Simulation summary

According to DFT (PBEsol), AuCu₅Co₄Hf₆ (Amm2) (-2.4% uniaxial strain parallel to [001]) has an average DOS within approximately ±0.4 eV of the Fermi level of 0.750 states/eV per atom, an energy relative to the unstrained structure of 3.901 meV atom⁻¹ and a uniaxial stress (tension positive) of -3.394 GPa.
According to DFT (PBEsol), Fe3Co4Ga2 (P-3m1) has an average DOS within approximately ±0.2 eV of the Fermi level of 0.487 states/eV per atom, a spin polarization near the Fermi level of -23.62 % and a largest atomic spin magnetic moment of 2.738 μB.
At the r2SCAN+rVV10 level, Pd₃Mg (P6₃/mmc) shows an average DOS within approximately ±0.2 eV of the Fermi level of 0.956 states/eV per atom.
At the AM05 level, BiNi₆Sc (P4/mmm) shows an average DOS within approximately ±0.2 eV of the Fermi level of 0.579 states/eV per atom.